Computed values

O2 Ti1 (Pna2_1, No. 33), -1% uniaxial strain along [010]; GGA-PBEsol (remark: without LO-TO splitting); highest phonon wavenumber at q = 0 (without LO–TO splitting) 996 cm⁻¹ [expt.: unstrained O2 Ti1 (rutile, P42/mnm): highest zone-centre phonon = 826 cm⁻¹ (single crystal, B2g mode)]